Simulation summary

With binary-encounter-Bethe (BEB) theory on Hartree-Fock orbitals with an ωB97M-V threshold, we obtain for gaseous GeF2Br (name: bromodifluorogermyl radical) (remark: not checked against measurements) a maximum total electron-impact ionization cross section of 7.92 Å² and an electron energy at the ionization cross section maximum of 82 eV.

Calculations on adsorbed AlF₂I on Al/Ni-terminated NiAl(110) with detailed balance with unit sticking on rev-vdW-DF2 (remark: this method missed its lab check on binding energies; a bond is so stretched that an adsorbate may be little more than its pieces) yield a log10 of the rate constant for desorption in s⁻¹ at 200 °C of -4.4, a log10 of the rate constant for desorption in s⁻¹ at 300 °C of -0.8 and a log10 of the rate constant for desorption in s⁻¹ at 400 °C of 1.8.

With PBEsol + defect scattering theory, we obtain for Cl substituting for Ta in an off-center position in ditantalum silicide [I4/mcm] (remark: not checked against measurements; spin-orbit coupling would change it) an orientationally averaged specific residual resistivity (dilute limit) of 73.8 μΩ cm per at.%.

With HSE06, we obtain for an oxygen divacancy in corundum (aluminum oxide) (charge +1, spin 1/2, about Ci symmetry, nucleus: Al with 5 O at 1.84 to 1.95 Å, with the most spin, mean of 2 alike) (remark: the isotropic part lacks core polarization) an aluminum-27 A-tensor principal value closest to zero of 127 MHz, an aluminum-27 A-tensor principal value ranked second by magnitude of 127 MHz and a ²⁷Al principal hyperfine constant Aii (largest in magnitude) of 161 MHz.

With HSE06 on r2SCAN geometries, we obtain for a Zn atom (bonded to 4 O; 3.33 Å from the defect) at an O vacancy (charge 0; the missing O was bonded to 1 Ga and 3 Zn; nearest metals Zn at 1.3 Å, Zn at 1.6 Å, Zn at 1.8 Å, Ga at 2.3 Å and Zn at 3.3 Å) in amorphous gallium-zinc oxide (1:5 Ga:Zn) (remark: such values missed their lab check; a learned potential made the glass) a C_Q (e²qQ/h) of ⁶⁷Zn of 27.5 MHz.

Calculations on a shorted capacitor of tetragonal (P4mm) BaTiO3 (001) between RuO2-ended SrRuO3(001) electrodes (17 cation planes thick, ending in BaO, cubic perovskite SrRuO3 strained to fit the film, abrupt single-domain model, with Pb in place of all the outermost cations at its top interface, polarized away from the top interface, planes counted from the interface that the polarization points away from) with r2SCAN+rVV10 (remark: not checked against measurements) yield a layer-resolved density of states at EF for cation layer 7 of 1.5e-06 per eV per cation, a layer-resolved density of states at EF for cation layer 8 of 2.6e-06 per eV per cation, a layer-resolved density of states at EF for cation layer 9 of 1.5e-07 per eV per cation, a layer-resolved density of states at EF for cation layer 10 of 1.4e-05 per eV per cation, a layer-resolved density of states at EF for cation layer 11 of 1.4e-06 per eV per cation and a layer-resolved density of states at EF for cation layer 12 of 0.00025 per eV per cation.

With r2SCAN+rVV10, we obtain for anatase TiO2 with 2 La for Ti and 1 Mo for Ti in 8 formula units (lowest arrangement found, stress-free, space group P1, the ideal anatase cell's axes a ≤ b) (remark: not checked against measurements; the anatase cell is probably only metastable; the anatase cell is partly reconstructed; includes local shifts around the defects) an average polar displacement of Ti along a of 0.011 Å, an average polar displacement of Ti along b of 0.183 Å, an average c-axis polar displacement of titanium atoms of 0.053 Å and a polarization P from ionic displacements and formal charges of 9.1 μC cm⁻².

Calculations on L12 InMg₃ [Pm-3m] (monocrystalline with (001) top facet, current flow in the plane of that facet and normal to [100], zero surface specularity) with r2SCAN + a Boltzmann size-effect model (remark: not checked against measurements; its bulk resistivity comes from a calculation that missed its lab check) yield a resistivity of a 5 nm wide square wire at 295 K of 24.6 μΩ-cm, a resistivity of a 10 nm wide square wire at 295 K of 15.3 μΩ-cm and a resistivity of a 20 nm wide square wire at 295 K of 10.6 μΩ-cm.

Calculations on the reaction Ir(CH2CHCH2)3* + O* → Ir(CH2CHCH2)2* + CH2CH(CH2)O* on Ir(111) with r2SCAN+rVV10//rev-vdW-DF2 (remark: the same calculation in rev-vdW-DF2 missed its lab check; only an estimate, as no saddle converged) yield a barrier height from the separately adsorbed reactants of 0.48 eV.

With transition-state theory on PBE0-D3(BJ), we obtain for the gas-phase reaction SbH2(NH2) → SbH + NH3 (remark: not checked against measurements; the products need a change of spin) a lg(k∞/s⁻¹) at T = 200 °C of -6.9, a lg(k∞/s⁻¹) at T = 300 °C of -3.4 and a lg(k∞/s⁻¹) at T = 400 °C of -0.8.

With PBE0-D3(BJ), we obtain for the gas-phase reaction Y(NEt2)3 → YH(NEt2)2 + EtN=CHMe (remark: not checked against measurements) a ΔH_rxn at 298 K of 191.3 kJ mol⁻¹ and an entropy change of the reaction at 298 K and 1 bar of 211 J/(mol K).

With rev-vdW-DF2//r2SCAN+rVV10, we obtain for the reaction [S]* + Hf(OtBu)4 → OtBu* + [S]Hf(OtBu)3* (Hf(OtBu)4 = tetrakis(tert-butoxo)hafnium) at a full inhibitor layer of butanethiol (bound by BuSH → C4H9* + S* + ½ H2; 2.7 per nm²), less one molecule per cell, on bare W(110) (1.48 nm² cell) (remark: not checked against measurements) a ΔE, separated reactants → adsorbed products of -0.08 eV.

Calculations on the gas-phase dissociative electron attachment e⁻ + SiOBr → SiO⁻ + Br with PBE0-D3(BJ)//ωB97X-D3(BJ) (remark: not checked against measurements) yield a thermochemical onset at 0 K of 1.21 eV.

Calculations on CH₃C(CH₃)CH₃* dissociation to CH₃C(CH₂)CH₃* + H* at the (10-11) surface of ruthenium with harmonic transition-state theory on RPBE//rev-vdW-DF2 yield a log10 of the forward rate constant in s⁻¹ at 200 °C of 13.0, a log10 of the forward rate constant in s⁻¹ at 300 °C of 13.1, a log10 of the forward rate constant in s⁻¹ at 400 °C of 13.1 and a log10(k_rev/s⁻¹) at 300 °C, per site at unit coverages of 5.4.

Calculations on a free-standing [0001] NW (diameter 0.46 nm) of osmium [P6₃/mmc] (5 atoms in one repeat length) with PBEsol on rescaled r2SCAN geometries (remark: the relaxation wasn't fully converged; functionals differ widely on its moments) yield an electronic density of states at the Fermi energy, N(EF) of 1.21 states/(eV atom).

Calculations on random substitution of aluminum by scandium in Al₂Sc [Fd-3m] (c = 5.9/100 per lattice site, or 9% relative to Al sites only) with GGA-PBEsol yield a typical Sc–Sc NN distance of 3.20 Å, a typical interatomic distance from scandium to the closest aluminum atom of 3.09 Å and a typical Al–Al NN distance of 2.65 Å.

Calculations on an isolated pair of neutral Pd and Cd atoms (lowest electronic state found, relative to the separate atoms) with scalar-relativistic MP2 (remark: not checked against measurements) yield an interatomic potential energy U(r) at r = 0.9 Å of 376.7 eV, an interatomic potential energy U(r) at r = 1 Å of 243.6 eV, an interatomic potential energy U(r) at r = 1.1 Å of 159.3 eV, an interatomic potential energy U(r) at r = 1.2 Å of 104.4 eV, an interatomic potential energy U(r) at r = 1.3 Å of 68.22 eV and an interatomic potential energy U(r) at r = 1.4 Å of 43.80 eV.

Calculations on the ligand transfer F* + AlCl2(CH3) → Cl* + AlFCl(CH3), which hands Cl to the added Al atom (originally bonded to 5 F) on α-AlF₃ (01-12) surface with one additional AlF₃ unit on it (1.92 nm² surface cell) with transition-state theory on HSE06-D3(BJ)//r2SCAN+rVV10 (remark: r2SCAN+rVV10 missed its lab check on barriers; a higher saddle may lie on the way; a lower path may exist; the barrier may be largely the molecule's release from another site) yield a log10 of the rate constant (s⁻¹) from the adsorbed state at 150 °C of -21.9, a log10 of the rate constant (s⁻¹) from the adsorbed state at 250 °C of -15.1 and a log10 of the rate constant (s⁻¹) from the adsorbed state at 350 °C of -10.4.

Calculations on the reaction S (adatom) + Si (top layer) → S (top layer) + Si (adatom) (incorporation of an adatom) on clean Si(001)-(2×1) surface (2.36 nm² surface cell) with r2SCAN+rVV10 yield a mean S–host bond length (S as an adatom) of 2.17 Å and a mean bond length ⟨d(S–host)⟩ for S in the first surface layer of 2.33 Å.

Calculations on CH₃C(CH₂)CH₂* dissociation to CH₃C(CH)CH₂* + H* at the (321) surface of molybdenum with RPBE//rev-vdW-DF2 (remark: not checked against measurements) yield a ΔEr (each adsorbed species calculated separately) of -0.21 eV.

With PBE0-D3(BJ)/SMD//B3LYP-D4 with no outer waters, we obtain for the aqueous conversion of [Ta(C2O4)(OH)4]⁻ (distorted octahedral, singlet, ligand bound by 2 carboxyl O) to [Ta(C2O4)(OH)4(H2O)]⁻ (pentagonal bipyramidal, singlet, ligand bound by 2 carboxyl O) (balanced by liquid water; ligand, in any protonation state: oxalate) (remark: not checked against measurements) a ΔG°(25 °C) of 33.1 kJ mol⁻¹.

Calculations on adsorbed CH₃CH₂CHC on Co/Si-terminated CoSi(100) with rev-vdW-DF2 yield a minimum bond length from adsorbed-species carbon to surface silicon of 1.81 Å, a minimum bond length from adsorbed-species carbon to surface cobalt of 1.95 Å and a longest carbon-carbon bond length in the adsorbate of 1.53 Å.

With PBE0-D3(BJ)//ωB97X-D3(BJ), we obtain for gaseous SeI2 (name: selenium diiodide) (remark: not checked against measurements; probably a little low, as the bonds to iodine come out too short) a vertical EA of 1.51 eV and a vertical photodetachment energy of the anion of 3.29 eV.

Calculations on C incorporated on the O sublattice neighboring P incorporated on the Si sublattice in α-quartz silicon dioxide [P3₂21] (charge +1, spin 1, about C1 symmetry, nucleus: O with 1 P at 1.53 Å and 1 Si at 1.66 Å, 2.64 Å from the atom with the most spin) with r2SCAN on HSE06 geometries yield a ¹⁷O quadrupole coupling constant of -6.84 MHz and a Voronoi atomic spin population ρ of 0.040 electrons.